DFT results

rev-vdW-DF2 run on solid Sr(C17H29)2(thf) (C17H29 has SMILES CC(C)(C)c1cc(C(C)(C)C)[c-](C(C)(C)C)c1), hypothetical P21/c molecular crystal with 4 formula units in the primitive cell, packing taken from the Ba analog finished: mean r(Sr–O) = 2.594 Å, mean r(Sr–C) = 2.878 Å, intermolecular d_min(H···H) = 2.09 Å, shortest intermolecular carbon–hydrogen contact distance = 2.72 Å, intermolecular d_min(C···C) = 3.54 Å